DFT results

Compound; Case; Method; Remark; Static electronic polarizability (αxx + αyy + αzz)/3 [Å³]
gaseous Mo(EtCp)H2; name: (ethylcyclopentadienyl)dihydridomolybdenum; ωB97M-V without VV10//ωB97X-D3(BJ); not checked against measurements; 18.1
gaseous Al(NMe2)2; name: bis(dimethylamido)aluminium; ωB97M-V without VV10//ωB97X-D3(BJ); not checked against measurements; 16.1